Fe3Co5Pt (space group Imm2) / PET-OMat-S (machine-learned potential) (remark: doubtful: the cell and its end members may not have kept one structure) / ΔE_mix vs. I4/mmm Co8Pt and I4/mmm Fe8Pt 8.262 meV/atom
Fe6Co2Pt (space group Immm) / EAM (force field) (remark: doubtful: the cell and its end members may not have kept one structure) / ΔE_mix vs. I4/mmm Co8Pt and I4/mmm Fe8Pt -7.230 meV/atom